DFT results

| compound | system | functional | remark | result |
|---|---|---|---|---|
| β-Si3N4(0001) with 6.0 NH2 and 6.0 NH per nm² | band of the C-C stretch of CH bonded to two C and Hf (mixed with the bend of CH bonded to two C and Hf; the highest in wavenumber of 3 such; one mode per cell) at the reacting site after the step N-H* + Hf(MeCp)2Me(OMe) → N-Hf(MeCp)2(OMe)* + CH4, 1.5 nm² cell | r²SCAN+rVV10 | the product may have lower forms | mean bond distance of the stretching bonds 1.414 Å; longitudinal Cartesian force constant between the bonded atoms 28.9 eV/Å²; relative contribution of the named vibration to the band 38 % |
| CHOH adsorbed on Mo(110) precovered with 2.7 CH2CHCH2 per nm² | 1.12 nm² cell | optB88-vdW//rev-vdW-DF2 | the same calculation in rev-vdW-DF2 missed its lab check on clean surfaces; an adsorbed state may be short-lived | formation energy taking CH4(g), H2O(g) and H2(g) as reference states 1.13 eV; adsorption energy penalty vs. the clean surface (positive = weaker binding) 0.13 eV |
| CF adsorbate on Cu(111) | - | r²SCAN+rVV10//rev-vdW-DF2 | the same calculation in rev-vdW-DF2 missed its lab check | formation energy taking CH4(g), HF(g) and H2(g) as reference states 3.12 eV |
| isolated neutral Na–Tl diatomic system | lowest electronic state found, relative to the separated-atom limit | scalar-relativistic r²SCAN | not checked against measurements; lacks spin-orbit coupling, which matters here | E_int at R = 1.5 Å 15.18 eV; E_int at R = 1.6 Å 10.47 eV; E_int at R = 1.8 Å 5.099 eV; E_int at R = 2 Å 2.369 eV; E_int at R = 2.2 Å 0.892 eV; E_int at R = 2.4 Å 0.107 eV |